Computed values

CoRb5TeO2 (#123), substitutional Cs impurity at the Rb site (10-fold site), 1/20 substitution by DFT (PBEsol) => net μ_spin per cell 8 μ_B, maximum atom-resolved spin moment 1.646 μ_B
SnTiZrS6, substitutional Br impurity at the S site (site 1 of 2) in a sheet, 1/24 substitution by DFT (PBEsol) (remark: doubtful) => net μ_spin per cell 0.998 μ_B
GaIn2NaF6 (#225), substitutional Pb impurity at the Ga site, 1/4 substitution by r2SCAN meta-GGA => net μ_spin per cell 1 μ_B, maximum atom-resolved spin moment 0.089 μ_B
CeBaN2 (#194), neutral N-site vacancy, 32-atom host supercell by DFT (PBEsol) (remark: doubtful: the moment doesn't fit the electron count, so bands are partly filled on this k-mesh) => net μ_spin per cell 0.501 μ_B, maximum atom-resolved spin moment 0.061 μ_B
M-type GdTaO4 (C2/c), Eu substituting for Gd, 1 in 4 by PBEsol+U => net μ_spin per cell 27 μ_B, maximum atom-resolved spin moment 6.847 μ_B
cubic hafnium vanadate (#205), substitutional C impurity at the O site (next to 2 V), 1/28 substitution by r2SCAN+D3(BJ)-ATM => net μ_spin per cell 2 μ_B
NiCo3O8 (#166), neutral antisite Ni on the Co sublattice, 24-atom host supercell by r2SCAN meta-GGA => net μ_spin per cell 5 μ_B
CdCs3Br5 (#140), neutral Cs-site vacancy (11-fold site), 36-atom host supercell by GAM => net μ_spin per cell 1 μ_B, maximum atom-resolved spin moment 0.177 μ_B
trizinc divanadate (Zn3V2O8) (#64), substitutional Cu impurity at the Zn site (site 1 of 2), 1/6 substitution by DFT (PBEsol) => net μ_spin per cell 1 μ_B, maximum atom-resolved spin moment 0.585 μ_B
strontium pyroniobate (Sr2Nb2O7) (#12), neutral Nb-site vacancy, 33-atom host supercell by DFT-LDA => net μ_spin per cell 3 μ_B, maximum atom-resolved spin moment 0.586 μ_B
SnMgSi2O7 (#5), substitutional Al impurity at the Si site, 1/6 substitution by DFT (PBEsol) => net μ_spin per cell 1 μ_B, maximum atom-resolved spin moment 0.338 μ_B
Co5Ta4Sb5 (#82), neutral Ta-site vacancy, 28-atom host supercell by DFT-LDA => net μ_spin per cell 1.006 μ_B, maximum atom-resolved spin moment 0.410 μ_B